Simulation summary

AM05 run on Zr₃Fe₂Cu (space group Cmmm), -1% (001) biaxial strain finished: density of states N(E) averaged over approximately EF ± 0.2 eV = 0.735 states/eV per atom
HISS+SOC run on Sc₂AuAl (space group P4/mmm) finished: density of states N(E) averaged over approximately EF ± 0.2 eV = 0.420 states/eV per atom, mean Fermi speed = 5.637 10⁵ m/s
r²SCAN run on Pd₇In (space group I4/mmm), under uniaxial strain of -3% in the [001] direction finished: density of states N(E) averaged over approximately EF ± 0.2 eV = 1.195 states/eV per atom, uniaxial stress σ (positive in tension) = -1.862 GPa
HSE run on Al₄GaN₄As (space group I4̄m2), under uniaxial strain of -1.5% in the [001] direction finished: density of states N(E) averaged over approximately EF ± 0.2 eV = 0.074 states/eV per atom
WC run on austenitic Ni₂MnGa finished: density of states N(E) averaged over approximately EF ± 0.2 eV = 0.684 states/eV per atom, mean Fermi speed = 4.122 10⁵ m/s, spin polarisation near the Fermi level = -30.77 %, maximum spin magnetic moment on a single atom = 3.190 μ_B; vs measured: ordered moment 2.74 μB (L2_1, for Mn, extrapolated to 0 K, polarised neutron scattering)
BEEF-vdW run on CuIn₅ (space group P4/mmm) (remark: doubtful) finished: density of states N(E) averaged over approximately EF ± 0.2 eV = 0.454 states/eV per atom
GGA-PBEsol run on Cd₂ScPd₃ (space group P4/mmm) finished: density of states N(E) averaged over approximately EF ± 0.2 eV = 0.352 states/eV per atom
LAK run on CaRhSe₃ (space group Cmcm), +2% (001) biaxial strain finished: density of states N(E) averaged over approximately EF ± 0.2 eV = 0.554 states/eV per atom
EV93 run on Hg₅S₂SeTe₂ (space group C2/m), cell parameters taken from Sn₅S₂SeTe₂ finished: density of states N(E) averaged over approximately EF ± 0.2 eV = 0.295 states/eV per atom
GGA-PBEsol run on Cd₅S₃SeTe (space group R3m), under 4 GPa pressure finished: density of states N(E) averaged over approximately EF ± 0.2 eV = 0.143 states/eV per atom
GGA-PBEsol run on Ba₂IrCuO₆ (space group I4/m) (remark: doubtful: a missing or small moment may come from starting with too little spin, or none) finished: density of states N(E) averaged over approximately EF ± 0.2 eV = 1.037 states/eV per atom, maximum spin magnetic moment on a single atom = 0.000 μ_B
GGA-PBEsol run on YPdGeSi (space group Cmcm), +0.5% biaxial strain in the (010) plane finished: density of states N(E) averaged over approximately EF ± 0.2 eV = 0.316 states/eV per atom, strain energy per atom = 0.200 meV atom⁻¹, ⟨σ∥⟩ (tension positive) = 0.404 GPa
r²SCAN run on Ti₄MoSi₃ (space group Cmmm), under 2 GPa pressure finished: density of states N(E) averaged over approximately EF ± 0.2 eV = 0.815 states/eV per atom
HSEsol run on Rh₅Cu₂ (space group Immm) finished: density of states N(E) averaged over approximately EF ± 0.2 eV = 0.803 states/eV per atom
r²SCAN run on VPd₂Ge (space group I4/mmm) (remark: not the ground state) finished: density of states N(E) averaged over approximately EF ± 0.2 eV = 0.455 states/eV per atom, mean Fermi speed = 3.436 10⁵ m/s, spin polarisation near the Fermi level = 29.31 %, maximum spin magnetic moment on a single atom = 1.345 μ_B
PBEsol+SOC run on MnCo₂Pb (space group Fm3̄m) finished: density of states N(E) averaged over approximately EF ± 0.2 eV = 0.365 states/eV per atom, maximum spin magnetic moment on a single atom = 3.226 μ_B, maximum absolute m_orb over all atomic sites = 0.043 μ_B